Task: estimate the ωB97X-D3(BJ) result for gaseous SnCl(OH)2 (name: chlorodihydroxotin).
Answer: zero point energy (ZPE) 0.734 eV, lowest harmonic vibrational wavenumber 81 cm⁻¹ and ω_max (harmonic) 3878 cm⁻¹

Q: What does r2SCAN ΔSCF on r2SCAN+rVV10 geometries give for an Al atom (in C4H10AlO; bonded to O and C, and to 2 O of the surface) of the adsorbed product of the step O-H* + AlMe2(OiPr) → O-AlMe(OiPr)* + CH4 on (101) face of alpha-cristobalite SiO₂ carrying 4.9 hydroxyls per square nanometre as single silanols (coverage 0.61 per nm²) (remark: its lab check passed, but had no case like this; its calibration, in a metal, may not carry over; the product may have lower forms)?
A: The Al 2p3/2 XPS binding energy referred to the vacuum level of the surface before adsorption and calibrated to a single measured peak is 79.44 eV.

Task: estimate the HSE06 + Boltzmann transport with a constant mean free path result for D024 ZrPt₃ (P6₃/mmc) (r2SCAN structure) (remark: the same calculation in r2SCAN missed its lab check; so anisotropic that a polycrystal's value can lie far from the mean).
Answer: apparent carrier concentration from the magnitude of the mean Hall coefficient at 295 K 1.25 ×10²² cm⁻³ and μH(295 K) per nm of mean free path 0.790 cm² V⁻¹ s⁻¹

Q: What does PBEsol give for rutile TiO₂ with 4 Ti replaced by Al and 4 by Sb in a supercell of 8 formula units (lowest arrangement found, stress-free, space group P-421m, the ideal rutile cell's axes a ≤ b) (remark: the same calculation in PBEsol on the r2SCAN+rVV10 structure missed its lab check)?
A: The ion-clamped dielectric constant in the a direction is 4.09, the ε∞ along b is 4.09 and the high-frequency relative permittivity parallel to the c axis is 4.34.

Q: What does binary-encounter-Bethe (BEB) theory on Hartree-Fock orbitals with an ωB97M-V threshold give for gaseous AlMe(dmae) (name: (2-dimethylaminoethoxo)(methyl)aluminium) (remark: not checked against measurements)?
A: The σ_ion (total, electron impact, 50 eV) is 18.5 Å², the σ_ion (total, electron impact, 70 eV) is 19.7 Å², the σ_ion (total, electron impact, 100 eV) is 19.1 Å², the σ_ion (total, electron impact, 200 eV) is 15.2 Å², the σ_ion (total, electron impact, 500 eV) is 8.93 Å² and the σ_ion (total, electron impact, 1000 eV) is 5.41 Å².

Task: estimate the harmonic transition-state theory on rev-vdW-DF2 result for the surface step RuCl₄* + Al* → RuCl₃* + AlCl* on the (0001) face of ruthenium (remark: this method missed its lab check on barriers; further bonds break past the saddle).
Answer: log10 of the site-normalized forward rate constant in s⁻¹ at unit coverages, 200 °C 9.3, log10 of the site-normalized forward rate constant in s⁻¹ at unit coverages, 300 °C 9.9, log10 of the site-normalized forward rate constant in s⁻¹ at unit coverages, 400 °C 10.3 and 300 °C reverse rate constant per site at unit coverages, log10(k/s⁻¹) 6.4

Task: estimate the HSE06 on r2SCAN geometries result for an O atom (neighbours Ga at 1.83 Å (which has 4 O), Ga at 1.90 Å (3 O), Ga at 1.94 Å (5 O); 2.32 Å from the defect) at an O vacancy holding two H (charge +1; as H2; the missing O was bonded to 4 Ga; nearest metals Ga at 1.9 Å, Ga at 2.2 Å, Ga at 2.3 Å, Ga at 2.3 Å and Ga at 3.3 Å) in a-In-Ga-O (cation ratio In:Ga = 1:2) (remark: a learned potential made the glass; this form is never the stable one in HSE06).
Answer: s-channel spin population in the atom's projector augmented-wave sphere 0.004 electrons and on-site p spin magnetisation within the PAW radius 0.051 electrons

Task: estimate the RPBE ΔSCF on r2SCAN+rVV10 geometries result for an F atom (in F4Mo; bonded to Mo; one of 2 alike) of reacted MoF6 (split into F4Mo (on Si and Ti) and 2 × F (on Ti)) on clean (001)-oriented C54 TiSi₂ surface (coverage 0.64 per nm²) (remark: not checked against measurements; the thin slab distorts; the surface is metastable, as it has a lower form; other products may be lower).
Answer: F 1s core-electron binding energy shift (ΔCEBE) relative to F bound to Mo in an isolated MoF₆ molecule once the adsorbate-free substrate's work function is added -5.48 eV

Q: What does RPBE ΔSCF on r2SCAN+rVV10 geometries give for a surface Rh atom (bonded to H and 9 Rh; level with the adsorbate-free surface's top heavy atom; one of 4 alike) beside reacted SiH3 (split into SiH (on Rh) and 2 × H (on Rh)) on clean Rh(111) (coverage 1.01 per nm²) (remark: its lab check passed, but had no case like this; other products may be lower)?
A: The Rh 3d5/2 binding energy (referenced to the Fermi level, calibrated to one measured line) is 306.81 eV and the binding energy offset of the rhodium 3d5/2 photoemission peak from the substrate's own peak is -0.41 eV.

Task: estimate the LC-ωPBE-D3(BJ)/SMD//B3LYP-D4 result for B–O bond rupture in the monoanion [BF(OH)₂-OH]⁻ on reaction with HF in aqueous medium (3 further explicit waters, etchant at 1 mol/L, dissociative path) (remark: this method missed its lab check).
Answer: Gibbs free energy of the reactant complex relative to the separated reactants at 25 °C 4.7 kJ/mol, Gibbs energy of the first transition state relative to the separated reactants (B-O breaks, 25 °C) 35.8 kJ/mol, ΔG of INT relative to isolated reactants at 25 °C (bond broken, vacated site empty) -2.1 kJ/mol, Gibbs free energy change ΔG on going from the separated reactants to the second TS (B–F bond formation) at 25 °C 33.7 kJ/mol and relative Gibbs energy of the post-reaction complex (25 °C, separated reactants as zero) -11.8 kJ/mol

Q: What does LAK on r2SCAN geometries give for an O atom (neighbours Ga at 1.88 Å (which has 4 O), Ga at 1.94 Å (4 O), In at 2.19 Å (5 O), In at 2.43 Å (5 O); 2.96 Å from the defect) at an O vacancy holding one H (charge 0; as H on metal; the missing O was bonded to 3 In and 1 Ga; nearest metals Ga at 2.2 Å, In at 2.4 Å, In at 2.5 Å, In at 2.6 Å and Zn at 3.1 Å) in amorphous indium gallium zinc oxide with an atomic ratio of In:Ga:Zn = 1:2:1 (remark: a learned potential made the glass; it may ionize in a larger cell; this form is never the stable one in HSE06)?
A: The s-channel spin population in the atom's projector augmented-wave sphere is 0.012 electrons and the on-site p spin magnetisation within the PAW radius is 0.060 electrons.

Task: estimate the DD-PBE0 on HSE06 geometries result for the Pt-C pair (Pt(Si)–Cᵢ) in c-elemental silicon (charge -1, spin 1/2, about Cs symmetry, nucleus: Si with 1 C at 1.87 Å, 3 Si at 2.30 to 2.51 Å and 1 Pt at 2.40 Å, 1.87 Å from the atom with the most spin, mean of 2 alike).
Answer: spin density integrated over the atom's Voronoi cell 0.013 electrons

Task: estimate the r2SCAN ΔSCF on r2SCAN+rVV10 geometries result for an O atom (bonded to C and Al; accepting 2 H bonds from N) of intact adsorbed AlMe2(OiPr) on AlN(0001), with NH2 on three in four of the top Al atoms and NH3 on the rest (coverage 1.00 per nm²) (remark: not checked against measurements; the slab has an unscreened polarization field).
Answer: O 1s core-level shift (CLS) referenced to the O with bonded neighbors C and Al in the free Me2Al(OiPr) molecule -1.95 eV, initial-state part of the O 1s shift (relative to O bonded to C and Al in gaseous AlMe2(OiPr)) -0.90 eV and final-state (screening) part of the O 1s shift (relative to O bonded to C and Al in gaseous AlMe2(OiPr)) -1.05 eV

Task: estimate the PBEsol result for Pca2_1 ZrO₂:(La,Ga) with 3.12% La and 3.12% Ga on the cation sublattice and 1.56% charge-compensating V_O on the O sublattice (stress-free, one quasi-random Zr30LaGaO63 cell, single domain, axis 1 the long one and 3 along the polarization as counted from fluorite) (remark: not checked against measurements).
Answer: 33 component of the piezoelectric stress tensor e -1.67 C/m², 31 component of the piezoelectric stress tensor e -1.42 C/m², 32 component of the piezoelectric stress tensor e -1.90 C/m², 15 component of the piezoelectric stress tensor e -0.18 C/m² and 24 component of the piezoelectric stress tensor e 0.63 C/m²

Q: What does r2SCAN give for an In atom (neighbours O at 2.10, 2.13, 2.16, 2.17 and 2.37 Å; nearest metal Zn at 3.14 Å; 4.16 Å from the defect) at an O vacancy (charge +1; the missing O was bonded to 3 In and 1 Zn; nearest metals Zn at 1.8 Å, In at 2.1 Å, In at 2.2 Å, In at 2.8 Å and Zn at 3.0 Å) in amorphous indium gallium zinc oxide with an atomic ratio of In:Ga:Zn = 5:1:3 (remark: not checked against measurements; a learned potential made the glass; it may ionize in a larger cell; this method's Ga and In couplings were 30 to 70% too small in two measured radicals; the isotropic part lacks core polarization; this form is never the stable one in HSE06)?
A: The A_iso(¹¹⁵In) is 175 MHz, the smallest-magnitude principal value of the ¹¹⁵In hyperfine tensor is 173 MHz, the A_mid(¹¹⁵In) (hyperfine principal value of intermediate magnitude) is 174 MHz and the A_max(¹¹⁵In) (hyperfine principal value of largest magnitude) is 178 MHz.

Task: estimate the r2SCAN result for an N vacancy near the interface of Si3N4 on the polar faces of Al0.25Ga0.75N (5.3 Å into the amorphous Si3N4 from interface 2, the N face, (000-1), of Al0.25Ga0.75N against Si3N4, at a site bonded to 3 Si) (remark: one site in one model; a metastable level in HSE06; includes a wider rearrangement of the stack; the same calculation in HSE06 missed its lab check).
Answer: thermodynamic charge-state transition energy (+2/+1) from the valence band top of Al₀.₂₅Ga₀.₇₅N 1.28 eV

Task: estimate the RPBE on rescaled r2SCAN cells result for TaB₂, amorphous phase (without spin) (remark: not checked against measurements; a learned potential made the glass).
Answer: density 11.00 g/cm³

Task: estimate the r2SCAN result for dissolved Mo in hexagonal titanium diboride (P6/mmm) (rich limits set by the pure elements or spontaneous vacancies, ignoring other compounds) (remark: this method missed its lab check; may not be converged with the cell's size; this route is in doubt).
Answer: Q (V_Ti mechanism, equilibrium, Ti-rich, from the most stable site) 11.94 eV and activation energy for Ti-vacancy-mediated diffusion at equilibrium under B-rich conditions, referenced to the most stable site 8.58 eV

Task: estimate the a mean-field microkinetic model on optB88-vdW//rev-vdW-DF2 (worse than guessing on published processes) result for the thermal ALD recipe for Ir on Ir(111) (Ir(Me-amd)(CO)₂ pulse, purge, H₂O₂ pulse, purge) (doses: 10 Pa for 2 s then 100 Pa for 10 s, with 5 s purges, Me-amd: N,N'-dimethylacetamidinate) (remark: this model missed its lab check; the model has no sink for the precursor's carbon, so any that stays limits growth).
Answer: minimum ALD-window substrate temperature (50–400 °C scanned) 275 °C

Q: What does transition-state theory on optB88-vdW//r2SCAN+rVV10 give for the reaction [CH3O3S]* + MoO2Cl2 → Cl* + [CH3O3S]MoO2Cl at a full inhibitor layer of methanesulfonic acid (bound by MeSO3H + NH2* → CH3SO3* + NH3; 3.4 per nm²), less one molecule per cell, on amorphous Si₃N₄ with 4.3×10¹⁴ cm⁻² NH₂ and 4.3×10¹⁴ cm⁻² NH (1.16 nm² cell, gas at 10 Pa) (remark: not checked against measurements; its edge-sharing tetrahedra may be unusually reactive; one patch of a glass that a learned potential made; the slab has a lower form; with estimated vibrations)?
A: The log10 of the net rate per site in s⁻¹ at 250 °C, for this reaction in the absence of competing ones is -13.3, the log10 of the net rate per site in s⁻¹ at 400 °C, for this reaction in the absence of competing ones is -10.6 and the log10 of the net rate per site in s⁻¹ at 550 °C, for this reaction in the absence of competing ones is -8.8.

Task: estimate the ωB97M-V//ωB97X-D3(BJ) result for an intermediate of the gas-phase ligand exchange MoOCl3 + BH3 → MoH(O)Cl2 + BH2Cl (doublet, with both the old and the new bonds) (remark: not checked against measurements).
Answer: enthalpy relative to the separated reactants at 298 K -98.2 kJ/mol

Task: estimate the PBEsol result for a 2-atom silver nucleus on the clean TaC(100) surface (lowest form found, unreacted with the surface) (remark: the same calculation in r2SCAN+rVV10 missed its lab check).
Answer: Eb/n relative to isolated adatoms (positive = attractive) 0.27 eV, ΔE for detaching one adatom to infinite separation on the surface 0.54 eV, formation energy per metal atom (reference: bulk metal) 1.00 eV and E_bind per atom, free-atom reference (positive = stable) 2.09 eV

Q: What does r2SCAN give for indium and tantalum co-doped tetragonal-phase ZrO₂ (P42/nmc), at 3.12% and 3.12% of cation sites, respectively (stress-free, one quasi-random Zr30InTaO64 cell) (remark: the same calculation in r2SCAN+rVV10 missed its lab check)?
A: The energy relative to the polar orthorhombic Pca2_1 phase is 31.9 meV per formula unit.

Q: What does r2SCAN+rVV10//rev-vdW-DF2 give for adsorbed CHNH₂ on the Si-terminated (011) facet of IrSi (axes chosen so that b < a < c) (remark: the same calculation in rev-vdW-DF2 missed its lab check)?
A: The reaction energy to form it from the gases CH₄, NH₃ and H₂ is 0.81 eV.